Computed values

| crystal | space group | system | theory | static frequency of the lowest Γ-point optical phonon at 300 K from SCPH with a machine-learned potential [1/cm] |
|---|---|---|---|---|
| ordered InSe0.5S0.5 | No. 166 | temperature: 300 | PET-OMAD, anharmonic (SCPH), static frequency at 300 K (on a structure that the potential relaxed and DFT didn't) | 51 |
| thorium dioxide (ThO2) | No. 225 | temperature: 300 | PET-OMat, anharmonic (SCPH), static frequency at 300 K, on a structure that the potential relaxed and DFT didn't | 256 |